PBE+D3(BJ) run on germanium disulfide (P4_2/nmc, tetragonal), under biaxial strain of -4.5% in the (001) plane, other dimensions fixed finished: mean distance to the nearest neighbour = 2.212 Å, shortest distance from S to its first shell of neighbours = 2.212 Å, longest distance from S to its first shell of neighbours = 2.212 Å
DFT (PBE) run on Zr3NbTi4Si8 (Pmm2), +1.6% biaxial strain in the (001) plane, other dimensions held finished: mean distance to the nearest neighbour = 2.687 Å, shortest distance from Zr to its first shell of neighbours = 2.761 Å, longest distance from Zr to its first shell of neighbours = 3.130 Å
DFT (PBE) run on WMo2 (Fmmm, orthorhombic), in the unit cell of NbMo2 finished: mean distance to the nearest neighbour = 2.762 Å, mean distance from the W site to its 8 nearest neighbours = 2.777 Å
DFT (r2SCAN) run on RuRh (C2), +1% biaxial strain in the (010) plane, other dimensions held finished: mean distance to the nearest neighbour = 2.672 Å, shortest distance from Ru to its first shell of neighbours = 2.669 Å, longest distance from Ru to its first shell of neighbours = 2.743 Å
DFT (r2SCAN) run on AlGaB4N6 (Pm, monoclinic), under biaxial strain of -3% in the (001) plane, other dimensions fixed finished: mean distance to the nearest neighbour = 1.577 Å, shortest distance from N to its first shell of neighbours = 1.494 Å, longest distance from N to its first shell of neighbours = 1.639 Å
DFT (PBEsol) run on Rb3BrI2 (P4/mmm, tetragonal), in the unit cell of Cs3BrI2 finished: mean distance to the nearest neighbour = 3.815 Å, mean distance from the Rb site to its first shell of neighbours = 4.025 Å
PBE+D3(BJ) run on Al2B2N3As (P3m1, trigonal), in the unit cell of Al2B2N3P finished: mean distance to the nearest neighbour = 1.804 Å, mean distance from the As site to its 3 nearest neighbours = 2.342 Å
DFT (PBEsol) run on MgZn5O6 (R3, rhombohedral), under biaxial strain of +2% in the (0001) plane, other dimensions fixed finished: mean distance to the nearest neighbour = 2.000 Å, shortest distance from O to its first shell of neighbours = 1.998 Å, longest distance from O to its first shell of neighbours = 2.018 Å
DFT (PBE) run on ZrTaMn (Imma, orthorhombic), under biaxial strain of -3% in the (010) plane, other dimensions fixed finished: mean distance to the nearest neighbour = 2.645 Å, shortest distance from Mn to its first shell of neighbours = 2.541 Å, longest distance from Mn to its first shell of neighbours = 3.196 Å
DFT (PBEsol) run on NbMoSe4, 2D form, isotropic in-plane strain of -0.8% finished: mean distance to the nearest neighbour = 2.534 Å, height between the outermost atoms = 3.398 Å, shortest distance from Mo to its first shell of neighbours = 2.526 Å, longest distance from Mo to its first shell of neighbours = 2.535 Å
DFT (PBEsol) run on Co2Ag3Cu (P2/m, monoclinic), strained +2.25% in shear between [100] and [010] finished: mean distance to the nearest neighbour = 2.560 Å, shortest distance from Ag to its first shell of neighbours = 2.611 Å, longest distance from Ag to its first shell of neighbours = 2.858 Å
DFT (PBE) run on PdPtGeSi (Pm, monoclinic), in the unit cell of CoPtGeSi finished: mean distance to the nearest neighbour = 2.412 Å, mean distance from the Pd site to its 10 nearest neighbours = 2.629 Å